First-principles data

Compound, Space group, Method, Calculated bandgap energy [eV]
Bi(IO3)3, P21/c, HSE06, 4.2